First-principles data

PBEsol on r2SCAN geometries gives the four-layer hexagonal inclusion on (111) in boron monophosphide [F-43m] (both boundaries taken together) an electron potential-energy step across the fault, towards the cation face of -0.205 eV.
B2GP-PLYP-D3(BJ)//ωB97X-D3(BJ) gives the gas-phase dissociative ionization e⁻ + Me2NNH2 → CH3NNH2⁺ + CH3 + 2 e⁻ (parent molecule: 1,1-dimethylhydrazine) (remark: this method's mean absolute error is over its lab check's limit) a 0 K thermochemical threshold energy of 9.61 eV.
r2SCAN+rVV10 gives the etch step CH3Cl(g) → CH3 (on 1 Pd) + Cl (on 3 Pd) (CH3Cl breaking its C-Cl bond) on bare Pd(111) (1.05 nm² cell) (remark: r2SCAN+rVV10's magnetism here may be an artefact) a chlorine-carbon distance in the transition-state geometry, for the bond that breaks of 2.50 Å and a lower-bound estimate of the imaginary harmonic frequency at the transition state of 226 cm^-1.
DFT-LDA gives LaAlO3 with the perovskite structure ((001) thin film, 0% in-plane biaxial strain, P-1, pseudocubic setting with a ≤ b, single domain, clamped cell, 0 K) (remark: not checked against measurements; its symmetry isn't settled) a mean static relative permittivity of 25.5, an out-of-plane ε(0) of 25.5, a total (electronic + ionic) dielectric constant along a of 25.5, a static permittivity in the b direction of 25.5 and a zero-frequency relative permittivity for E ∥ c of 25.5.
r2SCAN ΔSCF on r2SCAN+rVV10 geometries predicts that a surface O atom (bonded to Ga and In, and to In of the adsorbate; 0.2 Å below the adsorbate-free surface's top heavy atom) beside intact adsorbed InCl3 on bare a-InGaZnO4 (at a coverage of 0.86/nm²) (remark: its lab check passed, but had no case like this; one small patch, and a learned potential made the glass) has a binding energy Eb of the oxygen 1s level with respect to the vacuum level of the surface without adsorbates (calibrated to one measured line) of 536.23 eV, an O 1s core-level shift with respect to the substrate line of 0.20 eV, an initial-state O 1s chemical shift referenced to the substrate signal of 0.02 eV and a final-state contribution to the O 1s core-level shift relative to the substrate peak of 0.18 eV.
optB88-vdW//rev-vdW-DF2 predicts that the reaction TaHCp2* → TaCp2* + H* on Si-terminated TaSi2(10-12) (remark: this method puts whole depositions too far uphill) has a ΔE_rxn (species adsorbed separately) of 0.30 eV.
RPBE//rev-vdW-DF2 predicts that CHCHCHCCCO(ads) → CHCHCHCC(ads) + CO(ads) on Ru(10-11) has an energy barrier for the surface reaction from the adsorbed initial state of 0.18 eV.
rev-vdW-DF2//r2SCAN+rVV10 gives the etch step *GeF + *O + HF(g) + H2O(g) → *GeF-F + *O-H + H2O(g) (HF splitting its H-F bond over GeF and O, with H2O as the proton's relay) on fluorinated rutile GeO2(110), with 5.6 terminal F and 5.6 bridging F per nm² (1.07 nm² cell) (remark: not checked against measurements; a higher saddle may lie on the way; other bonds change too; sensitive to the slab's thickness) a barrier height measured from the adsorbed state of 1.46 eV, a saddle-point energy relative to the separated reactants of 0.67 eV, a reverse reaction barrier with an intermediate as the initial state of 0.07 eV and an overall activation energy with desorption included, taken as the largest climb from any state to a later one of 1.60 eV.
r2SCAN+rVV10 predicts that polar orthorhombic (Pca21) Hf0.5Zr0.5O2 with Fe on 6.25% of the cation sites and compensating vacancies on 1.56% of the O sites (fully relaxed, single Hf15Zr15Fe2O63 SQS) has a V/N_cation of 33.40 Å³, an average polar distortion amplitude per anion, measured from the fluorite positions of 0.264 Å and a total magnetic moment of the cell (spin only, ferromagnetic initialization) of 10 Bohr magnetons.
RPBE on rescaled PBEsol geometries gives a freestanding [2-1-10]-oriented nanowire, 0.61 nm in diameter, of cobalt metal [P63/mmc] (7 atoms in one repeat length) a maximum atomic magnetic moment of 1.93 Bohr magnetons, a min. on-site moment μ_min (negative if antiparallel to μ_max) of 1.76 Bohr magnetons and a sum of local magnetic moments per 7-atom cell of 13.02 Bohr magnetons.
r2SCAN meta-GGA predicts that an In atom (bonded to 4 O; 2.19 Å from the defect) at an O vacancy (charge +2; the missing O was bonded to 3 In; nearest metals In at 2.2 Å, In at 2.2 Å, In at 2.8 Å, In at 3.3 Å and In at 3.6 Å) in amorphous In-Zn oxide (In:Zn = 2:1) (remark: not checked against measurements; a learned potential made the glass; includes a lasting rearrangement of the glass; without the cell's charged background, about 0.2 eV higher per unit of positive charge; with the core hole its sign may differ) has a ΔEB(In 1s, initial state) with respect to the pristine-film In average of 0.73 eV and an initial-state chemical shift of the In 1s XPS binding energy from the same atom's defect-free value of 0.48 eV.
PBE0-D3(BJ) on r2SCAN+rVV10 geometries gives the reaction Si-O + HCl → Si-Cl + H-O of one molecule with one Si-O bond in Si32P4O74 supercell representing PSG with Si/P = 8 (one bond chosen as representative, 1.61 Å long, coordination 4 O at the attacked Si and 2 Si at the leaving O, angle at that O 158°) (remark: barely checked against measurements; the glass is a bond-switching model; probably about 0.2 eV too low, to judge by coupled cluster on molecules) a transition-state energy relative to the gas-phase molecule and pristine glass of 1.91 eV and an ETS − E(lowest state of the molecule beside the bond) of 2.22 eV.
r2SCAN ΔSCF on r2SCAN+rVV10 geometries predicts that a C atom (in C2H5S; bonded to 2 H, C and S) of reacted EtSH (split into C2H5S (on Ru) and H (on Ru)) on bare RuAl (110) substrate (at a coverage of 1.00/nm²) (remark: its lab check passed, but had no case like this; other products may be lower) has a C 1s core-level binding energy relative to EF (calibrated against one experimental peak) of 284.50 eV.
r2SCAN meta-GGA predicts that a Ge substitutional on Si in zircon-type hafnium(IV) silicate has a Bader charge on Ge for defect charge state q = 0 of 2.49 e and a Bader charge on Ge for defect charge state q = -2 of 1.37 e.
r2SCAN+rVV10 gives the etch step Cl2(g) → Cl (on 1 O) + Cl (on 1 Ti) (Cl2 breaking its Cl-Cl bond) on bare anatase TiO2(101) (1.16 nm² cell) a ΔE_ZPE for the barrier measured from the adsorbed state of -0.02 eV, a ZPE correction to the transition-state energy (vs. separated reactants) of -0.01 eV, a zero-point energy change upon adsorption prior to reaction of 0.02 eV and a ZPE correction to the reaction energy (separated reactants → product) of 0.01 eV.
r2SCAN+rVV10 gives a 5-atom Pd cluster on the bare α-Al2O3(0001) surface (adsorption only, no surface reaction) (remark: this method missed its lab check; the flat form isn't level) an energy of the heaped or upright form less the flat-lying form of -0.03 eV.
DFT (PBEsol) predicts that the band of the Si-O stretch of OH bonded to Si (mixed with the motion of the slab's own bonds; the lower in wavenumber of 2 such; one mode per cell) at the reacting site before the step O-H* + O-SiMe2(NMe2)* → (O)2SiMe2* + HNMe2 (earlier: SiMe2(NMe2)2 binds at O-H and loses NMe2 as HNMe2) on a-SiO2 terminated by OH at an areal density of 4.1 nm⁻² (slab model with a cell area of 1.5 nm²) (remark: one small patch, and a learned potential made the glass) has a mean bond length ⟨r⟩ of the stretching bonds of 1.643 Å.
r2SCAN meta-GGA gives polar orthorhombic (Pca21) HfO2 with Ca on 6.25% of the cation sites and compensating vacancies on 3.12% of the O sites (film orientation (001), biaxial strain +2%, alloy model: one Hf30Ca2O62 SQS, domain state: single, tensor axes: 1 = long axis, 3 = P direction from the fluorite reference) (remark: not checked against measurements) a second-order elastic constant C44 of 80 GPa, a second-order elastic constant C55 of 51 GPa and a second-order elastic constant C66 of 89 GPa.
HSE06 hybrid DFT predicts that interstitial Ru in zinc-blende InSb [F-43m] (with the pure elements as reservoirs) (remark: an unsure finite-size correction; a lower state may be missing; the guest may have taken a host atom's site; a hybrid suits this metal reservoir poorly; not checked against measurements) has a formation energy ΔEf with the Fermi level at the center of the bandgap of 2.34 eV, a ground-state defect charge for EF − EV = Eg/2 of 1 e, a defect formation energy ΔHD,q (q = +1, EF = EV) of 2.16 eV and a defect formation energy ΔHD,q (q = 0, EF = EV) of 2.39 eV.
ωB97M-V//ωB97X-D3(BJ) gives the gas-phase ion-pair formation e⁻ + AlMe2Br → AlMeBr⁺ + CH3⁻ + e⁻ (remark: not checked against measurements) a 0 K thermochemical threshold energy of 10.29 eV.
HSE06 hybrid DFT predicts that a C dangling bond (backed by three Si, a C adatom on the hollow site) near the interface of SiO2 on the polar faces of 4H-SiC (model 4) (0.4 Å into the amorphous SiO2 from interface 1, the Si face, (0001), of 4H-SiC against SiO2) (remark: one site in one model) has a total spin moment in charge state -1 of 0.00 Bohr magnetons, a nearest-neighbour distance of the C atom (C–Si), q = -1 of 1.876 Å and a q_IAO(C), charge state -1 of -1.02 e.
BEEF-vdW + harmonic transition-state theory on rescaled rev-vdW-DF2 geometries and vibrations predicts that outward F diffusion at Si-terminated C54 TiSi2(111) (axes a < b < c, the most weakly bound atom of an adsorbed layer of 10.3 F atoms/nm² (7 per cell), with the others left on the surface, from its most stable site 2.15 to 4.3 Å deep to that up to 2.15 Å deep) (remark: not checked against measurements; the clean surface is partly reconstructed; the layer reconstructs the surface, and other reconstructions may be lower; metastable, as a structure with a displaced host atom lies lower; the saddle leads to a state with a displaced host atom) has a common logarithm of the first-order rate constant (s⁻¹) at 200 °C of 11.0, a common logarithm of the first-order rate constant (s⁻¹) at 300 °C of 11.4 and a common logarithm of the first-order rate constant (s⁻¹) at 400 °C of 11.6.
HSE06 hybrid DFT gives a P substitutional on Sc in cubic scandium sesquioxide (substitutional 8a site bonded to 6 O, mean bond length at the site 2.12 Å, atoms exchanged with the pure elemental phases) (remark: a hybrid suits this metal reservoir poorly; not checked against measurements) a formation energy ΔEf with the Fermi level at the center of the bandgap of 5.76 eV, a ground-state defect charge for EF − EV = Eg/2 of 2 e, a defect formation energy ΔHD,q (q = +2, EF = EV) of 0.05 eV and a defect formation energy ΔHD,q (q = 0, EF = EV) of 7.17 eV.
PBEsol on r2SCAN geometries gives a Li substitutional on Si in nickel monosilicide [Pnma] (remark: not checked against measurements) a heat of solution of lithium (references: bulk Li and bulk Si) of 0.74 eV.
optB88-vdW//r2SCAN+rVV10 gives the reaction BuSH → SBu* + H* (by S-H scission; BuSH = butanethiol) on bare a-HfO2 (1.19 nm² periodic slab model) (remark: not checked against measurements; one patch of a glass that a learned potential made) an E(adsorbed products) − E(separated reactants), with the surface annealed of -2.11 eV.
TASK gives an interface-adjacent H interstitial in the Al2O3/Al0.25Ga0.75N(0001) heterostructure (5.0 Å into the Al0.25Ga0.75N from interface 2, the N face, (000-1), of Al0.25Ga0.75N against Al2O3, bonded to 1 Ga + 1 N at charge +1, bonded to 1 Al + 2 Ga at charge -1) (remark: one site in one model; shallow levels aren't counted) a most stable defect charge state with the Fermi energy at the valence-band maximum of Al0.25Ga0.75N of 1 e and a favored charge state under n-type-limit conditions, EF = EC of Al0.25Ga0.75N of -1 e.
HSE06 on r2SCAN geometries predicts that Pt substituting for Si at the Lomer dislocation in elemental silicon [Fd-3m] (Burgers vector 1/2⟨110⟩, line along ⟨110⟩, glide plane (001), core structure: 5/7 ring, one defect per 15.4 Å of line) (remark: the same calculation in r2SCAN missed its lab check; the crystal between the cell's cores is strongly sheared) has a segregation energy to the dislocation with EF at VBM + 0.23 eV, sign chosen so that positive means attraction of 1.09 eV and a segregation energy to the dislocation with EF at VBM + 0.93 eV, sign chosen so that positive means attraction of 1.17 eV.
PBE0-D3(BJ)/SMD//B3LYP-D4 gives the Ge-Si bond-breaking step in wet etching of SiGe (modeled by the GeH(OH)2-SiH3 cluster) by liquid water (in neat water with 3 additional explicit waters, direct route without adduct formation) (remark: this method missed its lab check; ωB97M-V's barriers for Ge and SiGe are far above those from measured etch rates) a ΔG‡ at 25 °C (maximum rise in G from the reactants or any prior minimum) of 156.1 kJ mol⁻¹ and a log10 of the Eyring rate constant per bond (s⁻¹) in pure water at 25 °C of -14.5.
optB88-vdW//rev-vdW-DF2 gives the surface reaction CHCHC(O)CHCC_ads → CCHC(O)CHCC_ads + H_ads on single-crystal Rh(211) (remark: not checked against measurements) a ΔE_rxn (species adsorbed separately) of -0.23 eV.
r2SCAN + Boltzmann transport with a constant mean free path gives NaPt3B [P6/mmm] (relaxed using the r2SCAN functional) (remark: this method missed its lab check; a component's sign depends on the scattering that is assumed; the bands' parts of the mean Hall coefficient nearly cancel, so unequal scattering could change even its sign) an ordinary Hall effect (OHE) coefficient in a weak a-axis magnetic field at 295 K (negative for electrons) of -1.54 ×10⁻¹⁰ m³/C, an ordinary weak-field Hall coefficient at 295 K with the field along the c axis (negative for electron-like carriers) of 1.81 ×10⁻¹⁰ m³/C and an ordinary RH at 295 K (low-field limit, directional average, negative if electron-like) of -0.422 ×10⁻¹⁰ m³/C.
rev-vdW-DF2//r2SCAN+rVV10 gives EtSH adsorbed on fluorinated β-Ga2O3(010), with 2.9 terminal F and 8.7 bridging F per nm² (adsorbed as the whole molecule, 0.73 per square nanometre) (remark: not checked against measurements; the surface is metastable, as it has a lower form; a bond of the surface opens) an adsorption energy, negative when adsorption is favourable of -1.53 eV.
r2SCAN+rVV10 predicts that wurtzite GaN doped with 25% In on the cation sites (fully relaxed, single Ga36In12N48 SQS) (remark: this method missed its lab check) has a basal-plane high-frequency permittivity ε∞,11, 3 ∥ c of 5.92 and an ion-clamped dielectric constant parallel to c of 6.11.